First-principles data

RuAl (Pm-3m), (100) slab, outer planes as cut: Al/Ru/Al/Ru at depths of 0.0/1.5/3.0/4.5 Å | rev-vdW-DF2 (remark: not checked against measurements) | vacuum work function: 3.35 eV
Ru(0001) under 3% of biaxial compression | RPBE | vacuum work function: 4.97 eV
Pd2Si (P-62m), (0001) slab, outer planes as cut: Pd3Si/Pd3Si2/Pd3Si/Pd3Si2 at depths of 0.0/1.7/3.5/5.2 Å | rev-vdW-DF2 (remark: not checked against measurements) | vacuum work function: 4.86 eV; vs experimental value: Pd2Si (P-62m): work function 5.1 eV
RuSi (Pm-3m), (210) slab, outer planes as cut: Ru/Si/Ru/Si at depths of 0.0/0.7/1.3/2.0 Å | optB88-vdW//rev-vdW-DF2 (remark: not checked against measurements) | vacuum work function: 4.57 eV